DFT results

compound & case & method & remark & transition level above valence band of bixbyite In2O3 (+6/+4) [eV] \\
\hline
C substituting for O close to the interface between amorphous Al₂O₃ and bixbyite In₂O₃(001) & 6.2 Å from interface 1, on the bixbyite In₂O₃ side & TASK & one site in one model; a nearby site is lower; a lower state of another sort isn't counted; includes a wider rearrangement of the stack; an unsure charge correction; its depth differs with its charge; the same calculation in HSE06 missed its lab check & 1.76 \\